Simulation summary

| compound | symmetry | case | method | remark | result |
|---|---|---|---|---|---|
| Mn2ZnC(11-20) surface | R3m | 7.0 Å film | HSE06 hybrid DFT | - | near-Fermi-level density of states (DOS, window half-width ≈ 0.2 eV) 0.211 states/eV per atom; spin polarisation near the Fermi level 16.34 %; highest spin moment of any atom 3.280 Bohr magnetons |
| Pb4CdS5(100) surface | Immm | 8.2 Å film | HSE12s | doubtful: it includes the strain energy of another functional's geometry | E_surf 0.28 J/m2 |
| ZrNbMoIr | F-43m | - | WC | - | near-Fermi-level density of states (DOS, window half-width ≈ 0.4 eV) 0.508 states/eV per atom |
| Ru3PtNi2 | Pmma | - | HSEsol | - | near-Fermi-level density of states (DOS, window half-width ≈ 0.4 eV) 0.912 states/eV per atom |